First-principles data

Task: estimate the r²SCAN+rVV10 result for hexafluoroacetylacetone (enol) adsorbed on α-cristobalite SiO2(101) with 4.9 single silanols per nm² (coverage 0.61 per nm², intact).
Answer: net Bader charge on the adsorbate -0.01 e and vacuum level shift on adsorption -0.38 eV

Q: What does r²SCAN+rVV10 give for MeOH adsorbed on bare rutile TiO2(110) (coverage 0.87 per nm², intact)?
A: The net Bader charge on the adsorbate is 0.07 e and the vacuum level shift on adsorption is -0.58 eV.

Task: estimate the rev-vdW-DF2 result for C2_ad on the Al₃Sc(111) facet terminated by both Al and Sc in the presence of 13.8 preadsorbed aluminum atoms per nm² (1.16 nm² cell).
Answer: net Bader charge on the adsorbate -4.11 e, work function change on adsorption -0.07 eV and highest harmonic wavenumber of the adsorbate 779 cm-1

Task: estimate the rev-vdW-DF2 result for H2O adsorbed on Ru(10-15) precovered with 1.8 acac per nm² (1.69 nm² cell, acac: acetylacetonate).
Answer: net Bader charge on the adsorbate 0.07 e, work function change on adsorption 0.04 eV and highest harmonic wavenumber of the adsorbate 3553 cm-1

Task: estimate the rev-vdW-DF2 result for Rh(CH₂CHCH₂) adsorbed on O-precovered Rh(111) with 11.9 O atoms per nm² (1.01 nm² cell) (remark: the layer rearranges into a higher form than its reference, and a lower one may exist).
Answer: net Bader charge on the adsorbate 0.62 e, work function change on adsorption -1.29 eV and highest harmonic wavenumber of the adsorbate 3116 cm-1

Q: What does rev-vdW-DF2 give for cyclo[CCHCHCHCH] on Al-terminated θ-CuAl₂(001)?
A: The net Bader charge on the adsorbate is -1.57 e, the work function change on adsorption (one adsorbate per 1.46 nm²) is -0.12 eV and the highest harmonic wavenumber of the adsorbate is 3131 cm-1.

Task: estimate the r²SCAN+rVV10 result for HfCp(NMe2)3 adsorbed on hydroxylated monoclinic HfO2(-111), with 2.3 terminal OH, 2.3 bridging OH and 2.3 H2O per nm² (coverage 0.76 per nm², intact).
Answer: net Bader charge on the adsorbate 0.07 e and vacuum level shift on adsorption -0.64 eV

Q: What does r²SCAN+rVV10 give for GeH₄ on the bare (111) surface of bixbyite Y₂O₃ (coverage 0.52 per nm², intact)?
A: The net Bader charge on the adsorbate is 0.00 e and the vacuum level shift on adsorption is -0.20 eV.

Task: estimate the r²SCAN+rVV10 result for aniline adsorbed on bare bixbyite In2O3(111) (coverage 0.56 per nm², intact).
Answer: net Bader charge on the adsorbate 0.13 e and vacuum level shift on adsorption -0.58 eV

Q: What does rev-vdW-DF2 give for SiCl₂F adsorbed on the Si-terminated NbSi₂(101̄2) surface?
A: The net Bader charge on the adsorbate is -0.54 e, the work function change on adsorption (one adsorbate per 1.53 nm²) is 0.34 eV and the highest harmonic wavenumber of the adsorbate is 799 cm-1.

Task: estimate the r²SCAN+rVV10 result for SiBr4 adsorbed on Si(100)-(2×1), with one H on each dimer atom (coverage 0.85 per nm², intact).
Answer: net Bader charge on the adsorbate 0.00 e and vacuum level shift on adsorption -0.04 eV

Q: What does rev-vdW-DF2 give for adsorbed CHCHCCHC on Co(0001)?
A: The net Bader charge on the adsorbate is -1.28 e, the work function change on adsorption (one adsorbate per 0.85 nm²) is -0.55 eV and the highest harmonic wavenumber of the adsorbate is 2984 cm-1.

Q: What does rev-vdW-DF2 give for adsorbed Ta(CH₃C(CH₂)(CH₃)N) fragment on the Al-terminated (110) facet of Al₃Ta?
A: The net Bader charge on the adsorbate is -1.43 e, the work function change on adsorption (one adsorbate per 1.4 nm²) is 0.03 eV and the highest harmonic wavenumber of the adsorbate is 3010 cm-1.

Task: estimate the r²SCAN+rVV10 result for Mo(C₆H₆)₂ adsorbed on hydroxylated α-Al₂O₃(0001) with 15.3 × 10¹⁴ bridging OH per cm² (coverage 0.73 per nm², intact).
Answer: net Bader charge on the adsorbate 0.00 e and vacuum level shift on adsorption 0.06 eV

Task: estimate the rev-vdW-DF2 result for HF adsorbed on F-precovered Mo(110) with 10.7 F atoms per nm² (1.12 nm² cell) (remark: an adsorbed state may be short-lived; the layer has a lower arrangement that the search missed).
Answer: net Bader charge on the adsorbate -0.01 e, work function change on adsorption -0.10 eV and highest harmonic wavenumber of the adsorbate 2616 cm-1

Task: estimate the rev-vdW-DF2 result for CH₃N adsorbed on the Si-terminated Mo₅Si₃(110) surface.
Answer: net Bader charge on the adsorbate -1.15 e, work function change on adsorption (one adsorbate per 1.01 nm²) -0.32 eV and highest harmonic wavenumber of the adsorbate 2985 cm-1

Task: estimate the rev-vdW-DF2 result for Ti(HCl)(NH) adsorbed on N/Ti-terminated TiN(100).
Answer: net Bader charge on the adsorbate -0.04 e, work function change on adsorption (one adsorbate per 1.07 nm²) -0.15 eV and highest harmonic wavenumber of the adsorbate 3447 cm-1

Q: What does r²SCAN+rVV10 give for CH₃ on the bare iridium (111) surface (coverage 0.98 per nm², intact)?
A: The net Bader charge on the adsorbate is -0.11 e, the work function change on adsorption is -0.20 eV and the magnitude of the adsorbate's Hirshfeld spin moment is 0.00 μB.

Q: What does rev-vdW-DF2 give for Co(CO)_ad on the mixed Co–Si termination of CoSi(100) already covered by Si adatoms at an areal density of 13.7 nm⁻² (1.17 nm² cell)?
A: The net Bader charge on the adsorbate is -0.50 e, the work function change on adsorption is 0.23 eV and the highest harmonic wavenumber of the adsorbate is 1984 cm-1.

Q: What does rev-vdW-DF2 give for SiH₂OCH(CH₂N(CH₃)₂)(CH₃)(ads) on Ni₂Si(100) with Ni surface termination (δ phase, axis convention b < a < c)?
A: The net Bader charge on the adsorbate is 0.18 e, the work function change on adsorption (one adsorbate per 1.05 nm²) is -0.82 eV and the highest harmonic wavenumber of the adsorbate is 3099 cm-1.

Q: What does rev-vdW-DF2 give for SiFN(CH₃)₂ adsorption on Ru/Si-terminated CsCl-type RuSi(110)?
A: The net Bader charge on the adsorbate is 0.07 e, the work function change on adsorption (one adsorbate per 0.97 nm²) is -0.70 eV and the highest harmonic wavenumber of the adsorbate is 3026 cm-1.

Task: estimate the rev-vdW-DF2 result for HfCl2 adsorbed on Si-terminated HfSi(210) (axes b < c < a).
Answer: net Bader charge on the adsorbate -0.03 e, work function change on adsorption (one adsorbate per 1.07 nm²) -0.13 eV and highest harmonic wavenumber of the adsorbate 302 cm-1

Task: estimate the rev-vdW-DF2 result for CH₃N adsorbed on the Si-terminated TaSi₂(101̄2) surface.
Answer: net Bader charge on the adsorbate -1.27 e, work function change on adsorption (one adsorbate per 1.53 nm²) -0.20 eV and highest harmonic wavenumber of the adsorbate 2986 cm-1

Task: estimate the rev-vdW-DF2 result for SiClOC(CH3)(CHC(CH3)(O)) adsorbed on Si-terminated PtSi(011) (axes b < a < c).
Answer: net Bader charge on the adsorbate -1.00 e, work function change on adsorption (one adsorbate per 1.58 nm²) -0.20 eV and highest harmonic wavenumber of the adsorbate 3065 cm-1